Computed values

With r2SCAN+rVV10, we obtain for P21/c Hf0.5Zr0.5O2 with 6.25% of the cations replaced by Gd, charge-balanced by O vacancies at 1.56% site concentration (polar-phase (001) in-plane lattice, ε∥ = +3%, this phase in its lowest-energy epitaxial orientation, single quasirandom Hf15Zr15Gd2O63 supercell) a mean net Bader charge of Gd of 2.20 e, a mean net Bader charge of Hf of 2.72 e, a mean net Bader charge of Zr of 2.68 e and a mean net Bader charge of O of -1.35 e.
With HSE06 on r2SCAN geometries, we obtain for a Ga atom (with a share of the trapped electrons; neighbours O at 1.86, 1.95 and 1.96 Å; nearest metal Zn at 2.80 Å; 3.11 Å from the defect) at an O vacancy holding one H (charge -1; as H on metal; the missing O was bonded to 2 Ga and 1 Zn; nearest metals Ga at 1.9 Å, Zn at 2.5 Å, Ga at 2.9 Å, Ga at 3.1 Å and In at 3.6 Å) in amorphous InGaZnO4 (remark: such values missed their lab check; a learned potential made the glass; metals trap two of the electrons, and in HSE06 such forms are almost never as stable as charge +1; includes a lasting rearrangement of the glass; the sign means little, as η is near 1) a C_Q (e²qQ/h) of ⁷¹Ga of -14.6 MHz and an asymmetry parameter of the nuclear quadrupole interaction of 0.98.
With binary-encounter-Bethe (BEB) theory on Hartree-Fock orbitals with an ωB97M-V threshold, we obtain for gaseous In(OEt)3 (name: triethoxoindium) (remark: not checked against measurements) an electron-impact ionization rate constant (Maxwellian EEDF, Te = 2 eV) of 4.6e-16 m³/s, an electron-impact ionization rate constant (Maxwellian EEDF, Te = 3 eV) of 3.9e-15 m³/s, an electron-impact ionization rate constant (Maxwellian EEDF, Te = 5 eV) of 2.7e-14 m³/s and an electron-impact ionization rate constant (Maxwellian EEDF, Te = 10 eV) of 1.5e-13 m³/s.
Calculations on the reaction C2H3O* + H2O → C2H4O + OH* at a full inhibitor layer of acetic acid (bound by AcOH → C2H3O* + O* + ½ H2; 3.9 per nm²) on bare Mo(110) (1.54 nm² cell, gas at 10 Pa) with transition-state theory on optB88-vdW//r2SCAN+rVV10 (remark: r2SCAN+rVV10 missed its lab check on layers' densities and losses; the loss may only thin the layer) yield a log10 of the net rate per site in s⁻¹ at 150 °C, ignoring competing reactions of -4.6, a log10 of the net rate per site in s⁻¹ at 250 °C, ignoring competing reactions of -3.8, a log10 of the net rate per site in s⁻¹ at 350 °C, ignoring competing reactions of -3.3 and a log10 of the net rate per site in s⁻¹ at 450 °C, ignoring competing reactions of -2.8.
With rev-vdW-DF2, we obtain for an ordered monolayer of the sulfonic acid C4H10O3S (R-SO3H → RSO3* + H*, R = butyl, H* on a surface anion) on bare anatase TiO2(101) slab (2-molecule cell, 3.45 molecules/nm²) a count of tail torsion angles in the gauche state of 0 per cell, a mean number of adsorbate–substrate bonds of 1.5 per molecule and an average length of the bonds between the molecule's oxygen and surface titanium of 2.06 Å.
Calculations on cleavage fracture on (110) planes in magnesia (MgO) (Fm-3m) (cleavage across an interplanar gap of 1.48 Å, exposing Mg and O atoms on each side) with r²SCAN (remark: on a k-mesh that may miss the band edges) yield a calculated band gap at a rigid opening of 1.05 Å of 3.42 eV, a calculated band gap at a rigid opening of 1.4 Å of 2.81 eV, a calculated band gap at a rigid opening of 1.9 Å of 2.23 eV, a calculated band gap at a rigid opening of 2.6 Å of 1.85 eV and a calculated band gap at a rigid opening of 3.6 Å of 1.75 eV.
With r²SCAN, we obtain for a substrate-free layer, 1.82 nm thick, parallel to the (110) plane of nickel monoaluminide (NiAl) (Pm-3m) (9 atomic layers thick, top surface covered by an ordered hydrogen overlayer at 8.6 atoms nm⁻², T = 300 K, current ∥ [001], from atomic-sphere projections) a fraction of the ballistic conductance carried by layer 6 from the top (Al/Ni) of 11.6 %, a fraction of the ballistic conductance carried by layer 7 from the top (Al/Ni) of 11.9 %, a fraction of the ballistic conductance carried by layer 8 from the top (Al/Ni) of 12.3 % and a fraction of the ballistic conductance carried by layer 9 from the top (Al/Ni) of 14.1 %.
With CCSD(T)//ωB97X-D3(BJ), we obtain for the gas-phase dissociative electron attachment e⁻ + IrF2(OH) → IrF(OH) + F⁻ (remark: not checked against measurements) a thermochemical reaction threshold ΔE(0 K) of 0.04 eV.
Calculations on the initial uptake of trichloro(cyclopentadienyl)hafnium with no inhibitor on amorphous MoO3 (a proxy for native Mo oxide) versus amorphous SiO2 at OH coverages of 4.1 and 4.1 nm⁻² respectively (p_precursor = 10 Pa) with transition-state theory on r2SCAN+rVV10 (no better than guessing on published processes) (remark: this method missed its lab check on sticking probabilities; first steps on ideal surfaces, not a film's selectivity; one patch of a glass that a learned potential made; the slab has a lower form; this approach missed its lab check on selectivity; uptake on SiO2 may be too low) yield a lg of the uptake rate on surface-oxidised Mo relative to that on SiO2, at 350 °C of 0.3.
With r2SCAN ΔSCF, we obtain for Te on O's site in β-Ga2O3 (C2/m) (charge 0, on the O site with 3 Ga at 1.84 to 1.94 Å, atom: Ga with 3 O at 1.82 to 1.85 Å and 1 Te at 2.43 Å, 2.4 Å from the defect) (remark: such values missed their lab check, which had only other elements) a Ga 2p BE shift referenced to the same crystallographic site in the pristine host of 0.14 eV, a ΔEB(Ga 2p) relative to the perfect-crystal Ga site average of 0.19 eV, an initial-state Ga 2p binding-energy shift with respect to the corresponding site in the pristine crystal of 0.57 eV and a final-state term of the Ga 2p CLS (referenced to the equivalent site in the defect-free bulk) of -0.43 eV.
Calculations on tetrakis(dimethylamido)molybdenum adsorbed on amorphous Al2O3 with 7.2 OH per nm² (1.11 nm² cell) with r2SCAN+rVV10 (remark: a lower, reacted state exists; a structure isn't fully relaxed; one patch of a glass that a learned potential made; the slab has a lower form) yield a change in the cell's dipole moment on adsorption (positive if its positive end points outward) of 0.63 e Å, a zero-point energy (ZPE) contribution to the adsorption energy of 0.18 eV and a harmonic adsorption entropy at 250 °C and 1 bar of -267 J/(mol K).
Calculations on N2H4 adsorbed on Ru(0001) precovered with 1.3 PhEt per nm² (1.59 nm² cell, PhEt: ethylbenzene) with r2SCAN+rVV10//rev-vdW-DF2 (remark: the same calculation in rev-vdW-DF2 missed its lab check on clean surfaces) yield a ΔE_ads (negative for stable adsorption) of -1.48 eV.
Calculations on monolayer MoS2, after adsorbing 11.5 H per nm² (1.40 nm² cell) with r2SCAN+rVV10 (remark: a rebuilt layer, which a real surface needn't reach; from a provisional projection) yield an average H–S ICOHP of added H bonded to 1 S of -6.47 eV and a mean hydrogen–sulfur bond order (ICOBI) for added hydrogen bound to 1 S of 0.80.
With PBE0-D3(BJ)/SMD//B3LYP-D4, we obtain for Si-O scission by OH⁻(aq) in Si(OH)3-OHf(OH)3 (Hf silicate cluster) (explicit solvation by 3 further H2O, 1 mol dm⁻³ etchant, associative mechanism as an alternative to the lowest route found) (remark: this method missed its lab check; the metal has fewer neighbors than in many solids, so may react far more easily than its film; the metal may hold too few waters; forms with a further bridge, which can be much lower, were left out) a largest free energy barrier at 25 °C measured from the reactants or any preceding minimum of 80.5 kJ mol⁻¹.
Calculations on CrB-type strontium monosilicide (Cmcm) (r²SCAN geometry, c < a < b setting) with r2SCAN + spin-orbit coupling yield a Sharvin conductance per unit area through the (001) plane of 0.224 ×10¹⁵ S/m², a Sharvin conductance per unit area through the (100) plane of 0.150 ×10¹⁵ S/m², a Sharvin conductance per unit area through the (010) plane of 0.0979 ×10¹⁵ S/m², a Sharvin conductance per unit area through the (110) plane of 0.148 ×10¹⁵ S/m², a Sharvin conductance per unit area through the (101) plane of 0.201 ×10¹⁵ S/m² and a Sharvin conductance per unit area through the (011) plane of 0.215 ×10¹⁵ S/m².
Calculations on the reaction Ni(CH3)* + F* → Ni vacancy + NiF(CH3)(g) at a top Ni atom (originally bonded to 5 F) on NiF2(110) (1.20 nm² cell) with rev-vdW-DF2//r2SCAN+rVV10 (remark: not checked against measurements) yield an etch product desorption energy of 3.54 eV.
Calculations on a substrate-free layer, 0.61 nm thick, parallel to the (111) plane of cobalt disilicide (CoSi2) (Fm-3m) (6 atomic layers, Si termination top and bottom, bulk-truncated d12(Si–Co) = 0.77 Å, ordered O adatoms (8.2 nm⁻²) on the top face only, 300 K, I ∥ [1-21]) with PBEsol on rescaled r2SCAN geometries (remark: not checked against measurements) yield a ballistic conductance per unit width for a Fermi level shift of -0.2 eV of 4.94 G₀/nm, a ballistic conductance per unit width for a Fermi level shift of -0.1 eV of 6.80 G₀/nm, a ballistic conductance per unit width for a Fermi level shift of +0.1 eV of 6.36 G₀/nm and a ballistic conductance per unit width for a Fermi level shift of +0.2 eV of 5.74 G₀/nm.
Calculations on the Mo_Al defect in ordered Ga0.125Al0.875N (Cm) (chemically ordered alloy, 4b site, 4 N neighbors, mean bond length 1.89 Å) with r2SCAN with HSE06 band edges (remark: less sure for a partly filled d or f shell; an unsure finite-size correction; the host's gap may be too narrow) yield a transition level ε(2+/3+) measured from the VBM of 1.20 eV and a transition level ε(2+/3+) measured down from the CBM of 4.03 eV.
With LAK on r2SCAN geometries, we obtain for a Zn atom (bonded to 4 O; 3.85 Å from the defect) at an O vacancy holding one H (charge +1; as H on metal; the missing O was bonded to 1 In, 1 Ga and 1 Zn; nearest metals Ga at 1.8 Å, In at 2.0 Å, Zn at 2.8 Å, In at 3.4 Å and Zn at 3.7 Å) in amorphous In-Ga-Zn oxide (In:Ga:Zn = 5:1:6) (remark: such values missed their lab check; a learned potential made the glass; the sign means little, as η is near 1) a ⁶⁷Zn quadrupolar coupling constant C_Q of 14.6 MHz.
With rev-vdW-DF2, we obtain for molybdenum(V) oxybromide (MoOBr3) (P21/c) (remark: not checked against measurements; open d shells are described poorly without a U) a formation free energy at 200 °C, harmonic approximation, from elemental solid Mo plus O2 and Br2 gases at 1 and 1 bar respectively of -0.830 eV/atom, a formation free energy at 300 °C, harmonic approximation, from elemental solid Mo plus O2 and Br2 gases at 1 and 1 bar respectively of -0.767 eV/atom and a formation free energy at 400 °C, harmonic approximation, from elemental solid Mo plus O2 and Br2 gases at 1 and 1 bar respectively of -0.705 eV/atom.
Calculations on perovskite SrTiO3 ((110) film clamped to the lattice of SrNbO3, space group Cc, pseudocubic axes a ≤ b) with r2SCAN+rVV10 (remark: this method missed its lab check; the cell is polar, so this may be a frozen ferroelectric's response; r2SCAN+rVV10 missed a lab check of how strain shifts anatase's soft mode; omits the quantum motion that keeps real SrTiO3 non-polar) yield a frequency of the a-polarised soft phonon of 114 1/cm, a b-axis soft-mode frequency of 114 1/cm, a soft-mode frequency ωs in the c direction of 66 1/cm, a fraction of the a-axis ionic permittivity due to the soft mode of 0.24, a fraction of the b-axis ionic permittivity due to the soft mode of 0.24 and a relative contribution of the soft mode to the lattice dielectric constant along c of 0.27.
With PBE0-D3(BJ), we obtain for gaseous [Mo(NMe2)4]2 a dipole moment of 0.21 D, a highest occupied molecular orbital (HOMO) energy of -3.97 eV, a calculated ε_LUMO − ε_HOMO of 3.59 eV, a zero-point vibrational energy of 1717.3 kJ mol⁻¹, a S°(298 K) of 1011 J/(mol K) and an ω of the strongest IR band (harmonic) of 2970 1/cm.
Calculations on the N_O-C_O complex in ordered Hf0.5Zr0.5O2 (Pc) (ordered alloy, lowest-energy configuration for each charge state) with r²SCAN (remark: not checked against measurements) yield a minimum principal component of the elastic dipole tensor, charge state +1, Fermi level at the valence band maximum (positive for expansion) of -7.1 eV, a middle eigenvalue of the elastic dipole tensor, charge state +1, EF at the valence band maximum (positive for lattice expansion) of 10.4 eV and a maximum principal elastic dipole, charge +1, EF − E_VBM = 0 (positive for expansion) of 19.2 eV.
With r2SCAN with semicore states, we obtain for an O atom (bonded to 3 In and 1 Zn at 1.99 to 2.27 Å) in indium zinc oxide (amorphous, 1 In per 2 Zn) (pristine structure from quench run 2) (remark: such values missed their lab check; a learned potential made the glass; the sign means little, as η is near 1) a ¹⁷O NMR quadrupolar coupling parameter C_Q of -1.69 MHz.